| Compound | Space group | Case | Method | Remark | Result |
|---|---|---|---|---|---|
| shorted MIM capacitor with a wurtzite Al0.67Sc0.33N(0001) dielectric and Al(111) electrodes | - | 8 cation planes thick, ordered alloy with zigzag chains of the rarer cation, fcc Al strained to fit the film, abrupt single-domain model | PBEsol with a finer k-mesh on r2SCAN+rVV10 geometries | the same calculation in r2SCAN+rVV10 missed its lab check; an electrode reconstructed; includes any change in the interface's bonding | change in electron barrier height on polarisation reversal (pointing away from the electrode minus towards it) -0.14 eV |
| gas-phase dissociative electron attachment e⁻ + IrCp(CO)2 → IrCp(CO)⁻ + CO | - | - | r2SCAN-D4//ωB97X-D3(BJ) | not checked against measurements | thermodynamic energy threshold E_thr at 0 K 1.51 eV |
| F solute at the Σ19(116)[1-10] symmetric tilt GB in bcc Mo | - | interstitial, 1.63 solute atoms per nm² | r2SCAN + Landauer transport | this method missed its lab check on pure metals' clean boundaries; may not be converged | excess specific resistance relative to the clean boundary 0.119 fΩ m²; resistance–area product (RA) 0.970 fΩ m²; average electron reflection coefficient 54.5 %; Landauer G/A 0.5617 ×10¹⁵ S/m² |
| the gas-phase dissociative electron attachment e⁻ + TiMeCl2 → TiCl2 + CH3⁻ | - | - | ωB97M-V//ωB97X-D3(BJ) | not checked against measurements | thermodynamic energy threshold E_thr at 0 K 2.42 eV |
| a-SiO2 (4.1 OH/nm²) | - | reaction O-[C5H13O2Si]* + Hf(OtBu)4 → O-Hf(OtBu)3* + [C5H13O2Si]OtBu (Hf(OtBu)4 = tetrakis(tert-butoxo)hafnium) at a full inhibitor layer of trimethoxy(propyl)silane (bound by Si(nPr)(OMe)3 + H* → SiC5H13O2* + CH4O; 2.8 per nm²), less one molecule per cell,, 1.45 nm² cell, gas at 10 Pa | transition-state theory on rev-vdW-DF2//r2SCAN+rVV10 | not checked against measurements; an unconfirmed saddle; crowded by its periodic images; one patch of a glass that a learned potential made; the slab has a lower form; with estimated vibrations | common logarithm of the forward reaction rate coefficient (per second, from the adsorbed state) at 250 °C -17.3 |
| bare TiN(100) | - | C atom (bonded to H, 2 C and Zr; one of 5 alike) of intact adsorbed ZrCp(NMe2)3, coverage 0.86 per nm² | PBEsol ΔSCF on r2SCAN+rVV10 geometries | its lab check passed, but had no case like this; the hole is probably overscreened in this small cell; a charge-transfer final state, so the main line may lie higher | C 1s BE (vs. EF, one-point calibration to experiment) 285.39 eV |
| a-HfO2 (6.7 OH/nm²) | - | reaction O-H* + Hf(MeCp)2Me(OMe) → O-Hf(MeCp)2(OMe)* + CH4 (Hf(MeCp)2Me(OMe) = methoxo(methyl)bis(methylcyclopentadienyl)hafnium) at a full inhibitor layer of butylphosphonic acid (bound by BuPO3H2 + OH* → PC4H10O3* + H2O; 3.3 per nm²), less one molecule per cell,, 1.19 nm² cell, gas at 10 Pa | transition-state theory on ωB97M-V//r2SCAN+rVV10 | not checked against measurements; an unconfirmed saddle; one patch of a glass that a learned potential made; with estimated vibrations | Ea(from adsorbed state, 250 °C) in the Arrhenius rate law 0.94 eV; common logarithm of the forward reaction rate coefficient (per second, from the adsorbed state) at 250 °C 2.3; lg of the reactive collision probability at the surface at 250 °C -4.5 |
| B-Ta2O5 | C2/c | Al_Ta defect | DD-RSH-CAM | a further charge may be stable | highest stable charge q 0.00 e; lower end of the stable charge-state range -2 e |
| gaseous NO2 | - | name: nitrogen dioxide | binary-encounter-Bethe (BEB) theory on Hartree-Fock orbitals with an ωB97M-V threshold | not checked against measurements | peak electron-impact total ionization cross section (TICS) 3.96 Å²; electron energy at the peak of the ionisation cross section 106 eV |
| rock salt AlN with Mg on 8.33% of the cation sites and Hf on 8.33% of the cation sites | - | stress-free, one quasi-random Al40Mg4Hf4N48 cell | DFT (r2SCAN) | the same calculation in r2SCAN+rVV10 missed its lab check | total energy difference with respect to the wurtzite phase 255.3 meV per formula unit |
| the reaction Ni(iPr-amd)2* → Ni(CH3CH(CH3)NC(CH3)NC(CH3)CH3)(iPr-amd)* + H* on Ni-terminated δ-Ni2Si(100) (axes b < a < c) | - | iPr-amd: N,N'-diisopropylacetamidinate | optB88-vdW//rev-vdW-DF2 | this method puts whole depositions too far uphill | reaction energy relative to isolated adsorbed species, without coadsorbate interactions -0.54 eV |
| free-standing rutile (P42/mnm) TiO2(101) slab with 6 cation layers | - | 2×1 cell, with 2 × (O added as a peroxide) on each face per 50 Å² cell | r2SCAN+rVV10 | not checked against measurements | mean cation q_Bader (cation layer 1 from the surface, two-face average) 2.29 e; mean cation q_Bader (cation layer 2 from the surface, two-face average) 2.35 e; mean cation q_Bader (cation layer 3 from the surface, two-face average) 2.37 e |
| amorphous-phase InGaZnO4 | - | O atom (neighbours Ga at 1.88 Å (which has 5 O), Zn at 2.00 Å (5 O), In at 2.10 Å (5 O), In at 2.17 Å (5 O)), defect-free, quenched sample 1 | DFT (r2SCAN) | not checked against measurements; a learned potential made the glass | initial-state O 1s binding energy relative to the average for oxygen in the defect-free film -0.32 eV |
| vacuum-separated ZrO2 (111) slab containing 5 cation planes and constructed from the nonpolar orthorhombic structure (space group Pbcn) | - | indexed on a 5.0 × 5.6 × 5.2 Å cell, bare | r2SCAN+rVV10 | not checked against measurements; the Pbcn crystal isn't quite a minimum; it may have no barrier to the lower form; only metastable | in-plane surface stress τ in the direction of the 7.22 Å cell vector (positive in tension) 2.13 N/m; diagonal component of the surface stress tensor perpendicular to the 7.22 Å lattice vector (tension taken as positive) 1.67 N/m; magnitude of the surface shear stress along the 7.22 Å cell edge 0.34 N/m |
| dissociation of adsorbed CuI into adsorbed Cu and I on Cu(111) | - | - | rev-vdW-DF2 | this method missed its lab check | activation barrier relative to the adsorbed reactant 0.12 eV; TS energy vs. gas-phase reactant -2.49 eV |
| TaSi2 | P6_222 | vacancies created by randomly removing Ta atoms, 12.2 per 100 lattice sites, or 37% of the Ta sites, atoms at rest, averaged over directions | LDA + Kubo-Greenwood on PBEsol geometries | not checked against measurements | residual (zero-temperature) resistivity 180 micro-ohm cm; specific residual resistivity of the defects ρ0/c 15 μΩ cm per % of sites |
| gas-phase DEA reaction MnCl3 + e⁻ → MnCl2⁻ + Cl | - | - | B2GP-PLYP-D3(BJ)//ωB97X-D3(BJ) | not checked against measurements; spin-contaminated | thermodynamic energy threshold E_thr at 0 K 0.20 eV |
| Si(100)(2×1)-F, one F atop each dimer atom | - | etch step (*Si)2(*SiF)Si• + PF5(g) → (*Si)2(*SiF)SiF + PF4(g) (the dangling bond taking F from PF5), 1.18 nm² cell | HSE06-D3(BJ)//r2SCAN+rVV10 with a CCSD(T) cluster correction | not checked against measurements | energy change of reaction, separated reactants to products after desorption 0.05 eV |
| 4H-SiC | - | W hopping between interstitial positions, path: the lowest for long-range travel within one plane, charge 0 | DFT-PBEsol | not checked against measurements | diffusion barrier 2.94 eV |
| bare Al(111) | - | C atom (in C2H5Zn; bonded to 2 H, C and Zn) of reacted ZnEt2 (split into C2H5Zn (on Al) and C2H5 (on Al)), coverage 0.91 per nm² | PBEsol ΔSCF on r2SCAN+rVV10 geometries | not checked against measurements; other products may be lower | core-level C 1s binding-energy shift (relative to C bonded to 2 H, C and Zn in gaseous ZnEt2, after adding the adsorbate-free surface's work function) -2.00 eV |
| amorphous In-Ga-Zn-O (In:Ga:Zn = 1:3:2) | - | Ga atom (bonded to 4 O; 3.77 Å from the defect) at interstitial H (charge -1; as H on metal; nearest metals In at 1.8 Å, Zn at 2.0 Å, In at 2.8 Å, Ga at 2.9 Å and Zn at 3.2 Å) | DFT (r2SCAN) | such values missed their lab check; a learned potential made the glass; usually not the lowest form at this charge | C_Q (e²qQ/h) of ⁷¹Ga 20.4 MHz; asymmetry parameter η of the electric field gradient tensor 0.26 |
| a-WO3 surface (4.1 OH nm⁻²) representing the native oxide of tungsten | - | reaction Hf(NMe2)4 → HfC8H24N4(H2)* (in which the surface's O-H bond parts, with what it took from the surface in brackets; Hf(NMe2)4 = tetrakis(dimethylamido)hafnium) at a full inhibitor layer of trimethoxy(propyl)silane (bound by Si(nPr)(OMe)3 + H* → SiC5H13O2* + CH4O; 2.0 per nm²), less one molecule per cell,, 1.46 nm² cell | r2SCAN+rVV10 | not checked against measurements; from a constrained structure, not a true saddle; one patch of a glass that a learned potential made | ETS − E(separated reactants) 2.49 eV; activation barrier from the adsorbed state 3.57 eV |
| Sr-doped wurtzite Zn0.67Mg0.33O with Sr on 8.33% of cation sites | - | stress-free, one quasi-random Zn28Mg16Sr4O48 cell | DFT (LDA) | the same calculation in r2SCAN+rVV10 missed its lab check | ε∞,⊥ 3.97; electronic contribution-only relative permittivity ε∞,33, 3 ∥ c 4.03 |
| the aqueous cleavage of the Si-O bond of Si(OSiH3)2F-OSiH3 (a cluster model of SiO2) by water (helped by H2SO4) | - | 3 further explicit waters, etchant at 1 mol/L, its parts already together, associative path | ωB97M-V/C-PCM//B3LYP-D4 | this method missed its lab check | maximum Gibbs energy rise from the reactants or any minimum to a later transition state at 25 °C 81.4 kJ mol⁻¹; log10 of the reaction rate per bond in 1/s from the Eyring equation at 25 °C with the preassociated etchant complex at 1 M -1.5 |
| perovskite-type SrTiO3 in which barium replaces 4 of the strontium atoms in 8 formula units | - | one quasi-random cell, stress-free, space group Cc | r2SCAN+rVV10 | not checked against measurements | ECoN(Ba) 11.9; largest deviation of Ba from its ideal lattice site 0.07 Å; mean Ti–X distance (X = bonded atom) 1.955 Å; minimum Ti bond distance d_min 1.882 Å; ECoN(Ti) 5.6; largest deviation of Ti from its ideal lattice site 0.15 Å |
| NiSi | Pnma | Ni on Si's site paired with one Si vacancy | r2SCAN + transition-state theory with r2SCAN vibrations | this method missed its lab check on diffusion in compounds; its lowest form is Ni vacancy plus 2 × Ni on Si's site; a lower path may exist; uses lower magnetic states in which it wasn't relaxed | log10 of the defect diffusion coefficient along the a axis in cm²/s at 300 °C -14.8 |
| Σ53 (720)[001] symmetric tilt grain boundary in fcc Rh | - | - | RPBE | the same calculation in r2SCAN missed its lab check | grain boundary formation energy 1.507 J m-2 |
| gas-phase reaction CoCp(CO)2 + HF → CoF(CO)2 + CpH | - | - | ωB97M(2)//PBE0-D3(BJ) | not checked against measurements; far from the other functionals; a ground state's spin is unsure | reaction enthalpy ΔHr at T = 298 K 305.1 kJ mol⁻¹ |
| the second transition state in the aqueous oxidation of the Si-H bond of Si(GeH3)F2-H (a cluster model of SiGe) by HO2⁻ | - | 3 further explicit waters, etchant at 1 mol/L, multistep oxidation; at this point: H-O forms, Si-H breaks, O-O breaks and H transfer | ωB97M-V/SMD//B3LYP-D4 | probably too high, as this functional overestimates saddles with a long O-O bond | Wiberg bond order between the central Si and the leaving H 0.49; IAO partial charge of the central Si 1.47 e; IAO charge on the leaving H -0.15 e |
| Cl-covered Si(001)-2×1, with one Ge atom just under the site | - | reaction H(g) + Cl* → HCl(g) (abstraction by a radical) at a surface Si atom, 2.36 nm² cell | RPBE//r2SCAN+rVV10 | not checked against measurements | energy of adsorption before reaction, with negative values for bound states 0.05 eV; energy change on going from the separated reactants to the separated products -0.70 eV; reaction energy ΔE, separated reactants → adsorbed products (before desorption) -0.65 eV; desorption energy of the gaseous product -0.06 eV |
| amorphous In-Ga-Zn oxide (In:Ga:Zn = 2:1:2) | - | In atom (bonded to 5 O; to 4 O without the defect; 2.84 Å from the defect) at interstitial H (charge -1; as a hydroxyl; nearest metals Zn at 2.6 Å, In at 2.7 Å, In at 2.7 Å, In at 2.8 Å and Zn at 3.0 Å) | DFT (r2SCAN) | such values missed their lab check, which had only other elements; a learned potential made the glass; metals trap two of the electrons, and in HSE06 such forms are almost never as stable as charge +1; includes a lasting rearrangement of the glass | nuclear quadrupole interaction constant C_Q(¹¹⁵In) 133 MHz; asymmetry parameter η of the electric field gradient tensor 0.87 |
| amorphous In-Ga-Zn-O (In:Ga:Zn = 2:1:1) | - | O atom (bonded to 3 In and 1 Ga; 3.44 Å from the defect) at an O vacancy (charge 0; the missing O was bonded to 2 In and 2 Zn; nearest metals Zn at 1.6 Å, In at 1.9 Å, In at 2.2 Å, Zn at 2.4 Å and In at 3.5 Å) | LAK on r2SCAN geometries | such values missed their lab check; a learned potential made the glass | ¹⁷O quadrupole coupling C_Q (eQV_zz/h) -3.37 MHz |